TiRu<sub>2</sub>NiSi<sub>2</sub> (space group P4mm, #99) by PBEsol -> calculated energy gap 0.0 eV
(100) CaIrSn surface (space group P4/nmm, #129), 8.8-Å-thick slab by r²SCAN -> DOS near E<sub>F</sub> (about ±0.2 eV) 0.403 states/eV per atom
Nb<sub>3</sub>Pd (space group Cmmm, #65) by PBEsol -> DOS near E<sub>F</sub> (about ±0.2 eV) 0.845 states/eV per atom, mean Fermi velocity ⟨v<sub>F</sub>⟩ 4.558 10⁵ m/s
CaSi<sub>3</sub> (space group I4/mmm, #139), Ti substitutional on Ca (TiCa) (17-fold site), 1 in every 16 substituted by vdW-DF3-opt1 (remark: doubtful: it includes the strain energy of another functional's geometry) -> substitutional energy 1.4 eV
Ru<sub>2</sub>CoNi<sub>3</sub>Al<sub>6</sub> (space group P3m1, #156), neutral vacant Ni site (VNi) (site 1 of 3), 36-atom simulation cell, with respect to the elemental phases by SOGGA (remark: doubtful: it includes the strain energy of another functional's geometry) -> defect formation enthalpy ΔH<sub>f</sub> 1.0 eV
SrCoRuGe<sub>2</sub> (space group I-4m2, #119) by HSE06 -> calculated energy gap 0.0 eV
(10-11) EuCd<sub>2</sub>Sb<sub>2</sub> surface (space group P-3m1, #164), 10.7-Å-thick slab by r²SCAN -> electron affinity χ 3.4 eV
IrRhZnAl (space group F-43m) by optB88-vdW -> min. optical phonon freq. at Γ (imag. as negative) 163.7 1/cm
(010) monoclinic scandium oxyfluoride surface, 7.7-Å-thick slab by HSE06 -> calculated energy gap 3.5 eV
HfNbAu (space group P4/nmm, #129), Ta substitutional on Hf (TaHf), 1 in every 8 substituted by r²SCAN -> DOS near E<sub>F</sub> (about ±0.4 eV) 0.744 states/eV per atom
PbZrO3 (space group R-3) by HSE06 (remark: doubtful: it relaxed to a cell whose proportions differ from the given one's by over 8%) -> directionally averaged hole effective mass (harmonic mean) 0.676 m_e
SrCa<sub>2</sub>Pt<sub>9</sub> (space group C2/m, #12), Hf substitutional on Ca (HfCa), 1 in every 6 substituted by r²SCAN -> DOS near E<sub>F</sub> (about ±0.4 eV) 0.566 states/eV per atom
(10-10) Ta<sub>2</sub>Co<sub>3</sub>Si surface (space group P6<sub>3</sub>/mmc, #194), 4.2-Å-thick slab by HSE06 -> DOS near E<sub>F</sub> (about ±0.2 eV) 0.604 states/eV per atom
Rb<sub>2</sub>SSe<sub>2</sub> (space group Cmc2<sub>1</sub>, #36) by r²SCAN -> enthalpy of formation -0.9 eV/atom
SmBiO<sub>2</sub>Br<sub>2</sub> (space group P4mm, #99) by HLE17 -> total magnetic moment per atom 0.8 μ_B/atom
YbAl3, (311) film, about 8 Å thick by HSE06 -> E<sub>vac</sub> − E<sub>F</sub> 3.5 eV
(100) Ra<sub>2</sub>PdO<sub>3</sub> surface (space group Immm, #71), 7.9-Å-thick slab by PBEsol -> E<sub>vac</sub> − E<sub>F</sub> 2.0 eV
HgPb<sub>3</sub>Te<sub>4</sub> (space group Pm-3m, #221) by r²SCAN -> enthalpy of formation -0.4 eV/atom
Cu2ZnGeTe4 (space group I-4), Ta substituting for Cu (site 2 of 2), 1 in 8 by r²SCAN (remark: doubtful: the moment doesn't fit the electron count, so bands are partly filled on this k-mesh) -> total spin magnetic moment of the cell 0.666 Bohr magnetons, maximum local spin moment 0.406 Bohr magnetons
(001) FeCo<sub>2</sub> surface (space group C2/m, #12), 4.0-Å-thick slab by HISS (remark: doubtful: it includes the strain energy of another functional's geometry) -> surface energy γ 2.3 J m⁻²
(010) In<sub>3</sub>Se<sub>4</sub> surface (space group C2/m, #12), 9.9-Å-thick slab by r²SCAN -> E<sub>vac</sub> − E<sub>F</sub> 4.7 eV
CoCu6Al (space group R-3m), (11-20) surface, 4.0 Å film by HSE06 (remark: doubtful: it includes the strain energy of another functional's geometry) -> surface energy γ 1.4 J m⁻²
Sn<sub>3</sub>Ge<sub>3</sub>Si<sub>8</sub> (space group P1, #1), neutral Ge on the Si site (GeSi) (site 2 of 8), supercell size: 42 atoms by vdW-DF-cx -> DOS near E<sub>F</sub> (about ±0.4 eV) 0.059 states/eV per atom
Hf2Nb2CN3 (space group P2/m), (110) surface, 13.3 Å film by HSE06 -> calculated energy gap 0.0 eV